Compound  Space group  Theory  Shear modulus [GPa]  Young's modulus [GPa]
calcium osmium oxide (Ca15OsO16)  Im-3m  DFT-r2SCAN  80  198